DFT results

According to PET-MAD-S 1.6 (machine-learned potential), Pb_Bi in Bi-I (1 of 32 replaced) has a substitutional energy of 0.16 eV.

At the DFT-HSE06 level, Bi2Sr2O2S3 [C2/m] shows a ΔH_f of -1.58 eV per atom.

At the DFT-HSE06 level, the (010) facet of ZnAg2CaF8 [C2/m] (d_slab = 10.3 Å) shows a work function of 7.68 eV.

At the DFT-HSE06 level, Ir3Ca5S12 [P-62m] shows a calculated bandgap of 0.00 eV.